{"compound": "AcCN2F", "space_group": "P2_1/m", "system": "(010) surface plane, 6.2 Å thick layer", "method": "HSE06", "surface energy σ [J m-2]": 0.67}
{"compound": "LaYP2", "space_group": "P4/mmm", "system": "Gd-for-Y substitution (Gd_Y), substituted fraction x = 1/8", "method": "HSE06", "substitution energy [eV]": 0.15}
{"compound": "MgCuAs", "system": "(11-20) film, about 8 Å thick (on the ordered crystal's own axes)", "method": "HSEsol+SOC", "computed smallest valence-to-conduction band gap at the same k-point [eV]": 0.661}
{"compound": "Ti3TaNb", "system": "(110) film, about 10 Å thick (on the ordered crystal's own axes), with Sc for the outermost Nb", "method": "BEEF-vdW", "vacuum work function [eV]": 3.50}
{"compound": "SrAuP", "space_group": "I41md", "method": "r2SCAN", "volume per atom [A^3/atom]": 23.2}
{"compound": "Na2Nb2Se3S", "space_group": "P3m1", "system": "neutral Se vacancy (site 3 of 3), 32-atom cell", "method": "HSE06", "computed widest gap in the density of states around EF [eV]": 0.785, "computed HOMO-LUMO energy gap ΔEHL [eV]": 0.785}
{"compound": "CuAlSe2", "space_group": "P4_2/m", "system": "neutral Al-on-Se antisite defect (Al_Se), vs. pure elements, 32 atoms/cell", "method": "r2SCAN+D3(BJ)-ATM", "E_f [eV]": 3.40}
{"compound": "zircon-type LuVO4", "space_group": "I41/amd", "system": "Na substituting for Lu, 1 in 6", "method": "PBEsol", "net μ_spin per cell [μ_B]": 2, "largest local magnetic moment (spin contribution) [μ_B]": 0.140}
{"compound": "In3GaAl4Sb8", "space_group": "Pm", "system": "neutral missing Sb atom (v_Sb) (site 1 of 8), vs. pure elements, 32 atoms/cell", "method": "PBEsol", "E_f [eV]": 1.99}
{"compound": "HfPt9Zn2", "space_group": "P4/mmm", "method": "r2SCAN", "lattice parameter a [Å]": 3.948, "unit-cell parameter c [Å]": 11.71}
{"compound": "2H-WTe2", "method": "rVV10", "volume per atom [A^3/atom]": 26.6}
{"compound": "Mg3AgIn", "space_group": "Pm-3m", "method": "HSE06", "density of states within about 0.4 eV of the Fermi energy [states/eV per atom]": 0.291}